First-principles data

Calculations on [La(C$_{6}$H$_{6}$O$_{7}$)(H$_{2}$O)$_{7}$]⁺(aq) (capped square antiprismatic, singlet, ligand bound by 2 carboxyl O, protonated at alcohol O and carboxyl O; ligand, in any protonation state: citrate) with ωB97M-V/SMD//B3LYP-D4 with no outer waters yield an intrinsic atomic orbital charge on La of 1.67 e, an intrinsic atomic orbital charge on the citrate ligand of -1.51 e, a mean intrinsic atomic orbital charge per water ligand of 0.12 e and an intrinsic atomic orbital charge on the most positive H of 0.428 e.